| compound | case | functional | remark | result |
|---|---|---|---|---|
| monoclinic (P21/c) Hf0.5Zr0.5O2 with Si on 6.25% of the cation sites | clamped to the polar phase's (001) plane at -3% biaxial strain, in its own lowest orientation, one quasi-random Hf15Zr15Si2O64 cell | r²SCAN | not checked against measurements; the monoclinic phase is strongly distorted | average low-frequency dielectric constant at constant strain 21.2; ε_⊥ at constant strain (long axis ∥ film normal, twofold axis in the film plane) 18.3; average high-frequency dielectric constant ε_∞ 4.63; ε_min^S (static, smallest principal value) 16.4; ε_2^S (static, ε_1^S ≤ ε_2^S ≤ ε_3^S, principal values) 19.8; largest principal low-frequency dielectric constant, clamped (fixed strain) 27.4 |
| polar orthorhombic ZrO2 whose cation sites are 6.25% Gd and 3.12% Si, with 1.56% of the O sites vacant to compensate | stress-free, one quasi-random Zr29Gd2SiO63 cell | PBEsol | - | average low-frequency dielectric constant at constant strain 28.7; clamped static relative permittivity along a (long axis) 23.0; ε_22(0), electronic plus ionic, at fixed strain 29.7; κ along the polar axis c (static, fixed strain) 33.4 |
| Mg-doped rutile TiO2 with 1 Mg replacing Ti and 1 O vacancy per 8 formula units | lowest arrangement found, (101) film clamped to the lattice of SnO2, space group P1, the ideal rutile cell's axes, single domain at 0 K and fixed strain | PBEsol | the same calculation in r2SCAN+rVV10 missed its lab check; for one orientation of the dopants; the cell is polar, so this may be a frozen ferroelectric's response; undoped rutile TiO2 comes out much too soft | mean static relative permittivity 85.9; static dielectric constant ε_s normal to the film plane 102; zero-frequency relative permittivity along a 55.0; static permittivity ε_b 41.9; ε_c(0) 161 |
| strontium and molybdenum co-doped ZrO2, monoclinic P21/c polymorph, 3.12% and 3.12% of cation sites respectively | stress-free, one quasi-random Zr30SrMoO64 cell | LDA | - | average low-frequency dielectric constant at constant strain 20.5; ε_min^S (static, smallest principal value) 16.6; ε_2^S (static, ε_1^S ≤ ε_2^S ≤ ε_3^S, principal values) 21.5; largest principal low-frequency dielectric constant, clamped (fixed strain) 23.4 |
| polar o-ZrO2 with 3.12% of the cations replaced by Sr and 1.56% of the O sites left vacant as compensation | stress-free, one quasi-random Zr31SrO63 cell | LDA | - | average low-frequency dielectric constant at constant strain 24.8; clamped static relative permittivity along a (long axis) 21.4; ε_22(0), electronic plus ionic, at fixed strain 26.2; κ along the polar axis c (static, fixed strain) 26.8 |
| polar orthorhombic (Pca21) HfO2 | (011) film at 0% biaxial strain | r2SCAN+rVV10 | not checked against measurements | average low-frequency dielectric constant at constant strain 20.9; ε_⊥ (static, normal to the film plane, fixed strain) 22.1; average high-frequency dielectric constant ε_∞ 4.73; clamped static relative permittivity along a (long axis) 18.7; ε_22(0), electronic plus ionic, at fixed strain 22.8; κ along the polar axis c (static, fixed strain) 21.3 |
| monoclinic (P21/c) ZrO2 with Zn on 3.12% of the cation sites and compensating vacancies on 1.56% of the O sites | clamped to the polar phase's (111) plane at +2% biaxial strain, in its own lowest orientation, one quasi-random Zr31ZnO63 cell | r²SCAN | not checked against measurements | average low-frequency dielectric constant at constant strain 21.7; strain-clamped static relative permittivity normal to the film, long axis at about 55° and twofold axis at about 55° to the normal, which lies in the obtuse angle 22.8; average high-frequency dielectric constant ε_∞ 4.96; ε_min^S (static, smallest principal value) 18.5; ε_2^S (static, ε_1^S ≤ ε_2^S ≤ ε_3^S, principal values) 22.9; largest principal low-frequency dielectric constant, clamped (fixed strain) 23.7 |
| BaTiO3 crystallized in a perovskite lattice | (001) film at 0% biaxial strain, space group R3m, pseudocubic axes a ≤ b, single domain at 0 K and fixed strain | r2SCAN+rVV10 with PBEsol's Born charges and ε∞ | this method missed its lab check; the cell is polar, so this may be a frozen ferroelectric's response | mean static relative permittivity 49.3; static dielectric constant ε_s normal to the film plane 48.4; zero-frequency relative permittivity along a 49.7; static permittivity ε_b 49.7; ε_c(0) 48.4 |
| tetragonal-phase ZrO2 (P42/nmc) with substitutional nitrogen on 3.12% of the anion sublattice and 1.56% of oxygen sites left empty as compensating vacancies | stress-free, Zr32O61N2 cell | r2SCAN+rVV10 | this method missed its lab check | average low-frequency dielectric constant at constant strain 44.2; ε_min^S (static, smallest principal value) 19.8; ε_2^S (static, ε_1^S ≤ ε_2^S ≤ ε_3^S, principal values) 55.3; largest principal low-frequency dielectric constant, clamped (fixed strain) 57.6 |
| anatase TiO2 with 2 La for Ti and 2 interstitial Li in 8 formula units | lowest arrangement found, stress-free, space group P-1, the ideal anatase cell's axes a ≤ b, single domain at 0 K and fixed strain | LDA | the same calculation in r2SCAN+rVV10 missed its lab check; the anatase cell is partly reconstructed | mean static relative permittivity 38.6; zero-frequency relative permittivity along a 53.0; static permittivity ε_b 36.6; ε_c(0) 26.3 |
| polar o-Hf0.5Zr0.5O2 with 18.8% of the cations replaced by Dy and 4.69% of the O sites left vacant as compensation | stress-free, one quasi-random Hf13Zr13Dy6O61 cell | PBEsol | the polar phase is strongly distorted; a more distorted form of the stress-free polar phase is lower | average low-frequency dielectric constant at constant strain 28.0; clamped static relative permittivity along a (long axis) 24.1; ε_22(0), electronic plus ionic, at fixed strain 26.8; κ along the polar axis c (static, fixed strain) 33.2 |
| polar orthorhombic (Pca21) Hf0.5Zr0.5O2 with Ba on 3.12% of the cation sites and compensating vacancies on 1.56% of the O sites | (111) film at 0% biaxial strain, one quasi-random Zr16Hf15BaO63 cell | LDA | not checked against measurements | average low-frequency dielectric constant at constant strain 23.1; ε_⊥ (static, normal to the film plane, fixed strain) 23.1; average high-frequency dielectric constant ε_∞ 5.31; clamped static relative permittivity along a (long axis) 20.5; ε_22(0), electronic plus ionic, at fixed strain 24.6; κ along the polar axis c (static, fixed strain) 24.3 |
| tetragonal (P42/nmc) HfO2 with Ce on 18.8% of the cation sites | stress-free, one quasi-random Hf26Ce6O64 cell | r²SCAN | the same calculation in r2SCAN+rVV10 missed its lab check; the tetragonal cell is distorted, and is tetragonal only on average | average low-frequency dielectric constant at constant strain 29.6; ε_min^S (static, smallest principal value) 26.3; ε_2^S (static, ε_1^S ≤ ε_2^S ≤ ε_3^S, principal values) 29.6; largest principal low-frequency dielectric constant, clamped (fixed strain) 32.8 |
| polar o-ZrO2 with 12.5% of the cations replaced by Fe and 3.12% of the O sites left vacant as compensation | stress-free, one quasi-random Zr28Fe4O62 cell | PBEsol | - | average low-frequency dielectric constant at constant strain 30.1; clamped static relative permittivity along a (long axis) 23.5; ε_22(0), electronic plus ionic, at fixed strain 30.2; κ along the polar axis c (static, fixed strain) 36.8 |
| polar o-Hf0.5Zr0.5O2 with 6.25% of the cations replaced by Y and 1.56% of the O sites left vacant as compensation | stress-free, one quasi-random Hf15Zr15Y2O63 cell | HSE06 | - | average low-frequency dielectric constant at constant strain 22.7; clamped static relative permittivity along a (long axis) 19.6; ε_22(0), electronic plus ionic, at fixed strain 23.9; κ along the polar axis c (static, fixed strain) 24.6 |
| (Mg, W) co-doped rutile TiO2 with 1 Mg and 1 W on Ti sites in 8 formula units | lowest arrangement found, stress-free, space group P1, the ideal rutile cell's axes a ≤ b, single domain at 0 K and fixed strain | PBEsol | the same calculation in r2SCAN+rVV10 missed its lab check; the cell is polar, so this may be a frozen ferroelectric's response; undoped rutile TiO2 comes out much too soft | mean static relative permittivity 97.8; zero-frequency relative permittivity along a 91.2; static permittivity ε_b 106; ε_c(0) 96.3 |